First-principles data

formula & symmetry & case & method & calculated band gap [eV] \\
\hline
AlLaSe2 & P2_1 & on the lattice of LaGaSe2 & r2SCAN+D3(BJ) & 0.5 \\